DFT results

cubic BaNbO3, Li_Nb defect, 1 out of 8 by DFT-r2SCAN -> lattice parameter a 4.102 Å, average distance from the dopant site to its 6 nearest neighbors 2.179 Å, change in cell volume per atom 0.147 %
MgY2Al [P4/mmm, No. 123], Zn_Al defect, 1 out of 8 by DFT-r2SCAN -> lattice parameter a 5.198 Å, c-axis lattice parameter 3.725 Å, average distance from the dopant site to its 8 nearest neighbors 3.171 Å, change in cell volume per atom -0.058 %
YbMnSb2 [P4/nmm, No. 129], Pb_Sb defect (8-fold site), 1 out of 16 by DFT-r2SCAN -> lattice parameter a 4.326 Å, c-axis lattice parameter 10.64 Å, average distance from the dopant site to its 8 nearest neighbors 3.182 Å, change in cell volume per atom 0.517 %
2H-WS2 [P63/mmc, No. 194], Ir_W defect, 1 out of 8 by r2SCAN+D3(BJ) -> lattice parameter a 3.174 Å, c-axis lattice parameter 12.37 Å, average distance from the dopant site to its 6 nearest neighbors 2.444 Å, change in cell volume per atom 0.661 %
rhombohedral Sb [R-3m, No. 166], Pd_Sb defect, 1 out of 32 by DFT-r2SCAN -> lattice parameter a 4.287 Å, c-axis lattice parameter 11.55 Å, average distance from the dopant site to its 6 nearest neighbors 2.868 Å, change in cell volume per atom -3.029 %
MgCd3Te4 [Cm] by DFT-HSE06 -> lattice parameter a 17.11 Å, b lattice parameter 4.628 Å, c-axis lattice parameter 7.995 Å, D_calc 5.175 g/cm^3, nearest-neighbor distance averaged over all atoms 2.822 Å, cell angle beta (conventional cell) 117.9 deg
PrSF [P4/nmm, No. 129], O_F defect, 12.5% O doping by DFT-PBEsol -> lattice parameter a 3.871 Å, c-axis lattice parameter 6.849 Å, average distance from the dopant site to its 8 nearest neighbors 2.589 Å, change in cell volume per atom -1.192 %
BaYZn2Ge2 [P63/mmc, No. 194], Cu_Zn defect, 1 out of 12 by DFT-r2SCAN -> lattice parameter a 4.262 Å, c-axis lattice parameter 17.93 Å, average distance from the dopant site to its 3 nearest neighbors 2.437 Å, change in cell volume per atom -0.498 %
VW2Si6 [C222, No. 21] by DFT-r2SCAN -> lattice parameter a 4.579 Å, b lattice parameter 7.961 Å, c-axis lattice parameter 6.456 Å, D_calc 8.285 g/cm^3, nearest-neighbor distance averaged over all atoms 2.499 Å, shortest interatomic contact 2.485 Å
Ag5In3 [Cmmm, No. 65] by DFT-r2SCAN -> lattice parameter a 8.293 Å, b lattice parameter 8.578 Å, c-axis lattice parameter 4.332 Å
ScAg2In4 [P4/mmm], Zn substituting for In, 1 in 16 by DFT-r2SCAN -> lattice parameter a 4.653 Å, c-axis lattice parameter 7.045 Å, average distance from the dopant site to its 11 nearest neighbors 3.039 Å, change in cell volume per atom -1.245 %
Sc2In2AlN5 [R-3m] by DFT-r2SCAN -> lattice parameter a 3.178 Å, c-axis lattice parameter 38.60 Å
Ti10Ga6C [P-31m, No. 162], Zn_Ga defect, 1 out of 18 by DFT-r2SCAN -> lattice parameter a 7.584 Å, c-axis lattice parameter 5.289 Å, average distance from the dopant site to its 12 nearest neighbors 2.832 Å, change in cell volume per atom -0.038 %
BaCuSi2P3 [P21/m, No. 11], Na_Ba defect, 1 out of 6 by DFT-r2SCAN -> lattice parameter a 4.517 Å, b lattice parameter 10.19 Å, c-axis lattice parameter 6.940 Å, average distance from the dopant site to its 9 nearest neighbors 3.368 Å, change in cell volume per atom -1.336 %
TiMoSi [Pnma] by DFT-r2SCAN -> lattice parameter a 6.728 Å, b lattice parameter 3.350 Å, c-axis lattice parameter 8.054 Å
EuIrAl4Si2 [P4/mmm, No. 123], La_Eu defect, 1 out of 4 by DFT-PBEsol -> lattice parameter a 4.188 Å, c-axis lattice parameter 8.134 Å, average distance from the dopant site to its 16 nearest neighbors 3.305 Å, change in cell volume per atom 0.361 %
SrSnF6 [R-3, No. 148], In_Sn defect, 1 out of 4 by DFT-r2SCAN -> lattice parameter a 6.149 Å, c-axis lattice parameter 15.29 Å, average distance from the dopant site to its 6 nearest neighbors 2.067 Å, change in cell volume per atom 0.493 %
Fe11Co [P-6m2, No. 187], Al_Fe defect (site 6 of 6), 2.27% Al doping by DFT-r2SCAN -> lattice parameter a 2.537 Å, c-axis lattice parameter 26.11 Å, change in cell volume per atom 22.85 %
In5GaP4Sb2 [Cm, No. 8] by DFT-r2SCAN -> lattice parameter a 15.91 Å, b lattice parameter 4.251 Å, c-axis lattice parameter 10.20 Å
MoIr3 [P63/mmc], Nb substituting for Mo, 25% Nb by DFT-r2SCAN -> lattice parameter a 5.513 Å, c-axis lattice parameter 4.403 Å, average distance from the dopant site to its 12 nearest neighbors 2.748 Å, change in cell volume per atom 0.720 %
Mg3MnO4 [I4/mmm, No. 139] by DFT-HSE06 (remark: not the ground state) -> lattice parameter a 4.271 Å, c-axis lattice parameter 8.553 Å, D_calc 4.083 g/cm^3, nearest-neighbor distance averaged over all atoms 2.109 Å, shortest interatomic contact 2.063 Å
CaMgP2Se6, two-dimensional crystal by DFT-PBEsol -> lattice parameter a 6.533 Å, thickness excluding van der Waals radii 3.529 Å
Ir2Al8Ge [C2/m, No. 12], Sn_Al defect (15-fold site), 4.17% Sn doping by DFT-r2SCAN -> lattice parameter a 6.943 Å, b lattice parameter 14.45 Å, c-axis lattice parameter 4.714 Å, average distance from the dopant site to its 15 nearest neighbors 3.093 Å, change in cell volume per atom 1.631 %
Ag4HgGe2S7 [Cc, No. 9], Au_Ag defect (site 2 of 4), 1 out of 8 by DFT-r2SCAN -> lattice parameter a 17.53 Å, b lattice parameter 6.851 Å, c-axis lattice parameter 10.60 Å, change in cell volume per atom 0.081 %